{"compound": "Sr2H3Br", "space_group": "P-3m1", "method": "PBEsol", "bulk modulus [GPa]": 39}